DFT results

## amorphous SiO2 with 4.1 OH per nm², reaction [C2F3O2]* + Mo(CO)6 → [C2F3O2]Mo(CO)5* + CO at a full inhibitor layer of CF3COOH (bound by CF3COOH + OH* → C2O2F3* + H2O; 3.4 per nm²), less one molecule per cell,, 1.45 nm² cell, gas at 10 Pa
transition-state theory on r²SCAN+rVV10 results
remark: not checked against measurements; an unconfirmed saddle; one patch of a glass that a learned potential made; the slab has a lower form; with estimated vibrations
lg(A/s⁻¹) for the forward reaction of the adsorbed reactant, T = 250 °C: 13.0
log k (base 10, k in s⁻¹) for the surface reaction from the adsorbed state at 250 °C: -1.6

## a-Al2O3 (7.2 OH/nm²), reaction PhSH → SPh* + H* (by S-H scission; PhSH = benzenethiol), 10 Pa gas pressure, 1.11 nm² cell
transition-state theory on r²SCAN+rVV10 results
remark: this method missed its lab check on sticking probabilities; one patch of a glass that a learned potential made; the slab has a lower form; with estimated vibrations
lg(A/s⁻¹) for the forward reaction of the adsorbed reactant, T = 250 °C: 11.2
log k (base 10, k in s⁻¹) for the surface reaction from the adsorbed state at 250 °C: 4.5

## OH-terminated a-WO3 (4.1 OH/nm²) as a model for tungsten native oxide, reaction O-H* + HfCp2Cl2 → O-Hf(C5H5)Cl2* + CpH (HfCp2Cl2 = dichlorobis(cyclopentadienyl)hafnium), 10 Pa gas pressure, 1.46 nm² cell
transition-state theory on r²SCAN+rVV10 results
remark: this method missed its lab check on sticking probabilities; a lower path may exist; one patch of a glass that a learned potential made; with estimated vibrations
lg(A/s⁻¹) for the forward reaction of the adsorbed reactant, T = 250 °C: 11.7
log k (base 10, k in s⁻¹) for the surface reaction from the adsorbed state at 250 °C: 0.1

## W (110), bare, reaction [C6H13S]* + MoCl5 → Cl* + [C6H13S]MoCl4 at a full inhibitor layer of hexanethiol (bound by HexSH → C6H13S* + ½ H2; 6.1 per nm²), less one molecule per cell,, 10 Pa gas pressure, 1.48 nm² cell
transition-state theory on r²SCAN+rVV10 results
remark: not checked against measurements; each molecule is taken to wait as the bound ion; from a constrained structure, not a true saddle; the adsorbed precursor is ionized, so this holds only at about one per cell; the reference layer relaxed to a lower form; the top may be a constrained point on the way into the layer; with estimated vibrations
lg(A/s⁻¹) for the forward reaction of the adsorbed reactant, T = 400 °C: 12.2
log k (base 10, k in s⁻¹) for the surface reaction from the adsorbed state at 400 °C: 3.7

## bare Ru(0001), reaction [C2F3O2]* + HfCp(NMe2)3 → NMe2* + [C2F3O2]Hf(C5H5)(NMe2)2* (HfCp(NMe2)3 = (cyclopentadienyl)tris(dimethylamido)hafnium) at a full inhibitor layer of CF3COOH (bound by CF3COOH → C2O2F3* + ½ H2; 6.3 per nm²), less one molecule per cell,, 1.57 nm² cell, gas at 10 Pa
transition-state theory on r²SCAN+rVV10 results
remark: not checked against measurements; from a constrained structure, not a true saddle; the adsorbed precursor is ionized, so this holds only at about one per cell; with estimated vibrations
lg(A/s⁻¹) for the forward reaction of the adsorbed reactant, T = 250 °C: 8.4
log k (base 10, k in s⁻¹) for the surface reaction from the adsorbed state at 250 °C: -32.8

## NH2/NH-terminated amorphous Si3N4 (4.3 NH2/nm², 4.3 NH/nm²), reaction N-H* + SiH3Cl → N-SiH2Cl* + H2, 10 Pa gas pressure, 1.16 nm² cell
transition-state theory on r²SCAN+rVV10 results
remark: this method missed its lab check on sticking probabilities; its edge-sharing tetrahedra may be unusually reactive; one patch of a glass that a learned potential made; other bonds change too; the slab has a lower form; with estimated vibrations
lg(A/s⁻¹) for the forward reaction of the adsorbed reactant, T = 250 °C: 12.9
log k (base 10, k in s⁻¹) for the surface reaction from the adsorbed state at 250 °C: -0.8

## a-HfO2 (6.7 OH/nm²), reaction [C4H9O3P]H* + HfCl4 → [C4H9O3P]HfCl3* + HCl at a full inhibitor layer of butylphosphonic acid (bound by BuPO3H2 + OH* → PC4H10O3* + H2O; 3.3 per nm²), less one molecule per cell,, 10 Pa gas pressure, 1.19 nm² cell
transition-state theory on r²SCAN+rVV10 results
remark: not checked against measurements; one patch of a glass that a learned potential made; the reference layer relaxed to a lower form; with estimated vibrations
lg(A/s⁻¹) for the forward reaction of the adsorbed reactant, T = 250 °C: 13.1
log k (base 10, k in s⁻¹) for the surface reaction from the adsorbed state at 250 °C: 4.5

## TiN(100) (clean surface), reaction Ru(EtCp)(dmpd) → Ru(EtCp)* + dmpd* (Ru(EtCp)(dmpd) = (2,4-dimethylpentadienyl)(ethylcyclopentadienyl)ruthenium) at a full inhibitor layer of 3-hexyne (bound by hexyne → C6H9* + ½ H2; 2.8 per nm²), 10 Pa gas pressure, 1.78 nm² cell
transition-state theory on r²SCAN+rVV10 results
remark: not checked against measurements; from a constrained structure, not a true saddle; with estimated vibrations
lg(A/s⁻¹) for the forward reaction of the adsorbed reactant, T = 250 °C: 13.6
log k (base 10, k in s⁻¹) for the surface reaction from the adsorbed state at 250 °C: -36.6